Calculated properties

r2SCAN+U run on Na₆Cu₉(PO₄)₈ [P-1] finished: ρ_calc = 3.90 g/cc, decomposition energy ΔE_d (compound minus competing phases) = -6 meV per atom
DFT-PBEsol run on gamma-TiAl finished: ρ_calc = 3.94 g/cc, decomposition energy ΔE_d (compound minus competing phases) = -24 meV per atom, total DOS at the Fermi energy = 0.90 per eV per atom [measured: TiAl (γ, tetragonal, P4/mmm): density = 3.84 g/cm³]
DFT-r2SCAN run on Ni₄FeS₄ [P4mm] finished: ρ_calc = 5.06 g/cc, decomposition energy ΔE_d (compound minus competing phases) = 148 meV per atom, energy of cohesion = 4.22 eV per atom, total DOS at the Fermi energy = 0.53 per eV per atom
DFT-r2SCAN run on Y3ScS6 [R3] finished: ρ_calc = 3.45 g/cc, decomposition energy ΔE_d (compound minus competing phases) = 37 meV per atom, energy of cohesion = 5.73 eV per atom